| formula | case | method | remark | result |
|---|---|---|---|---|
| amorphous In-Ga-Zn-O (In:Ga:Zn = 2:3:1) | Zn atom (bonded to 3 O; 3.44 Å from the defect) at an O vacancy with one H 2.5 Å away (charge -1; as H on metal; the missing O was bonded to 2 Ga and 1 Zn; the metals nearest to the vacant site are Ga at 1.4 Å, Zn at 1.6 Å, Ga at 2.9 Å, Ga at 3.4 Å and Zn at 3.4 Å) | r2SCAN | such values missed their lab check; a learned potential made the glass; metals trap two of the electrons, and in HSE06 such forms are almost never as stable as charge +1 | nuclear quadrupole coupling constant C_Q of ⁶⁷Zn 58.3 MHz; EFG asymmetry parameter η 0.42 |
| In-Zn-O in the amorphous phase (In:Zn at. ratio 1:5) | Zn atom (bonded to 4 O; 3.26 Å from the defect) at interstitial H (charge -1; as H on metal; nearest metals Zn at 1.6 Å, In at 1.9 Å, Zn at 2.2 Å, Zn at 3.1 Å and In at 3.2 Å) | LAK on r2SCAN geometries | such values missed their lab check; a learned potential made the glass; usually not the lowest form at this charge; includes a lasting rearrangement of the glass | nuclear quadrupole coupling constant C_Q of ⁶⁷Zn -20.1 MHz |
| Ga-Zn-O in the amorphous phase (Ga:Zn at. ratio 1:5) | Zn atom (bonded to 4 O; 2.81 Å from the defect) at interstitial H (charge -1; as a hydroxyl; nearest metals Zn at 2.2 Å, Zn at 2.4 Å, Zn at 2.4 Å, Zn at 2.4 Å and Zn at 2.8 Å) | LAK on r2SCAN geometries | such values missed their lab check; a learned potential made the glass; it may ionize in a larger cell; metals trap two of the electrons, and in HSE06 such forms are almost never as stable as charge +1; includes a lasting rearrangement of the glass | nuclear quadrupole coupling constant C_Q of ⁶⁷Zn -13.1 MHz |
| Ga-Zn-O in the amorphous phase (Ga:Zn at. ratio 2:1) | Zn atom (bonded to 5 O; to 4 O without the defect; 2.69 Å from the defect) at an O vacancy holding one H (charge -1; as H on metal; the missing O was bonded to 3 Ga; nearest metals Ga at 1.5 Å, Ga at 2.0 Å, Zn at 2.7 Å, Ga at 2.8 Å and Zn at 3.4 Å) | HSE06 on r2SCAN geometries | such values missed their lab check; a learned potential made the glass; metals trap two of the electrons | nuclear quadrupole coupling constant C_Q of ⁶⁷Zn -10.8 MHz |
| amorphous In-Ga-Zn-O (In:Ga:Zn = 1:3:6) | Zn atom (bonded to 4 O; 3.95 Å from the defect) at interstitial H (charge +1; as a hydroxyl; nearest metals Zn at 2.5 Å, Zn at 2.5 Å, Zn at 2.6 Å, Ga at 3.1 Å and In at 3.6 Å) | HSE06 on r2SCAN geometries | such values missed their lab check; a learned potential made the glass; includes a lasting rearrangement of the glass | nuclear quadrupole coupling constant C_Q of ⁶⁷Zn -12.0 MHz |
| In-Zn-O in the amorphous phase (In:Zn at. ratio 1:2) | Zn atom (bonded to 4 O; to 5 O without the defect; 3.61 Å from the defect) at an O vacancy holding one H (charge +1; as H on metal; the missing O was bonded to 3 In and 2 Zn; nearest metals Zn at 1.9 Å, In at 2.1 Å, In at 2.5 Å, In at 2.7 Å and Zn at 2.7 Å) | HSE06 on r2SCAN geometries | such values missed their lab check; a learned potential made the glass | nuclear quadrupole coupling constant C_Q of ⁶⁷Zn -22.6 MHz |
| amorphous In-Ga-Zn-O (In:Ga:Zn = 2:1:3) | Zn atom (bonded to 5 O at 1.94 to 2.22 Å), melt-quench model no. 5, without defects | HSE06 on r2SCAN geometries | such values missed their lab check; a learned potential made the glass | nuclear quadrupole coupling constant C_Q of ⁶⁷Zn -24.4 MHz |
| In-Zn-O in the amorphous phase (In:Zn at. ratio 1:3) | Zn atom (bonded to 4 O; 3.82 Å from the defect) at interstitial H (charge -1; as a hydroxyl; nearest metals Zn at 2.3 Å, Zn at 2.5 Å, Zn at 2.7 Å, In at 2.7 Å and In at 2.7 Å) | HSE06 on r2SCAN geometries | such values missed their lab check; a learned potential made the glass; it may ionize in a larger cell; metals trap two of the electrons, and in HSE06 such forms are almost never as stable as charge +1 | nuclear quadrupole coupling constant C_Q of ⁶⁷Zn 20.0 MHz |
| Ga-Zn-O in the amorphous phase (Ga:Zn at. ratio 1:2) | Zn atom (bonded to 4 O at 1.94 to 2.05 Å), melt-quench model no. 7, without defects | HSE06 on r2SCAN geometries | such values missed their lab check; a learned potential made the glass | nuclear quadrupole coupling constant C_Q of ⁶⁷Zn -17.2 MHz |
| Ga-Zn-O in the amorphous phase (Ga:Zn at. ratio 1:1) | Zn atom (bonded to 4 O at 1.94 to 2.11 Å), melt-quench model no. 3, without defects | HSE06 on r2SCAN geometries | such values missed their lab check; a learned potential made the glass; the sign means little, as η is near 1 | nuclear quadrupole coupling constant C_Q of ⁶⁷Zn -29.1 MHz |
| amorphous In-Ga-Zn-O (In:Ga:Zn = 1:1:4) | Zn atom (bonded to 4 O; 3.51 Å from the defect) at interstitial H (charge -1; as a hydroxyl; nearest metals Zn at 2.5 Å, In at 2.6 Å, Zn at 2.9 Å, In at 2.9 Å and Zn at 3.4 Å) | HSE06 on r2SCAN geometries | such values missed their lab check; a learned potential made the glass; metals trap two of the electrons, and in HSE06 such forms are almost never as stable as charge +1; includes a lasting rearrangement of the glass | nuclear quadrupole coupling constant C_Q of ⁶⁷Zn 46.3 MHz |
| amorphous In-Ga-Zn-O (In:Ga:Zn = 3:1:2) | Zn atom (bonded to 4 O; 3.52 Å from the defect) at interstitial H (charge -1; as H on metal; nearest metals Zn at 1.7 Å, In at 1.8 Å, In at 2.8 Å, In at 2.8 Å and Ga at 3.4 Å) | HSE06 on r2SCAN geometries | such values missed their lab check; a learned potential made the glass; usually not the lowest form at this charge | nuclear quadrupole coupling constant C_Q of ⁶⁷Zn -17.9 MHz |
| In-Zn-O in the amorphous phase (In:Zn at. ratio 1:1) | Zn atom (with a share of the trapped electrons; neighbours O at 1.93, 2.03 and 2.15 Å; nearest metal In at 2.60 Å; 1.76 Å from the defect) at an O vacancy (charge 0; the missing O was bonded to 1 In and 2 Zn; nearest metals In at 1.2 Å, Zn at 1.8 Å, Zn at 1.8 Å, In at 3.4 Å and Zn at 3.5 Å) | LAK on r2SCAN geometries | such values missed their lab check; a learned potential made the glass | nuclear quadrupole coupling constant C_Q of ⁶⁷Zn -21.1 MHz; EFG asymmetry parameter η 0.80 |
| amorphous In-Ga-Zn oxide (In:Ga:Zn = 3:2:1) | Zn atom (bonded to 4 O at 1.93 to 2.06 Å), defect-free, quenched sample 4 | r2SCAN | such values missed their lab check; a learned potential made the glass | nuclear quadrupole coupling constant C_Q of ⁶⁷Zn 21.5 MHz; EFG asymmetry parameter η 0.29 |
| amorphous In-Ga-Zn-O (In:Ga:Zn = 5:1:6) | Zn atom (bonded to 4 O at 1.90 to 2.07 Å), melt-quench model no. 7, without defects | HSE06 on r2SCAN geometries | such values missed their lab check; a learned potential made the glass | nuclear quadrupole coupling constant C_Q of ⁶⁷Zn 33.3 MHz |